First-principles data

Q: What does LDA give for wz-Al₀.₇₅Sc₀.₂₅N with Ge and compensating vacancies on 12.5% and 4.17% of the cation lattice sites, respectively (unstressed single-domain crystal, disorder represented by a single Al₂₈Sc₁₂Ge₆N₄₈ quasirandom cell) (remark: not checked against measurements)?
A: The piezoelectric constant e33 is 2.34 C/m², the piezoelectric constant e31 is -0.51 C/m², the piezoelectric constant e15 is -0.30 C/m² and the piezoelectric constant e31,f of a clamped film is -1.68 C/m².

Q: What does B2GP-PLYP-D3(BJ)//ωB97X-D3(BJ) give for gaseous Zr(MeCp)2Me (name: methylbis(methylcyclopentadienyl)zirconium) (remark: not checked against measurements; a ground state's spin is unsure)?
A: The adiabatic electron affinity is 0.29 eV and the anion vertical detachment energy is 0.35 eV.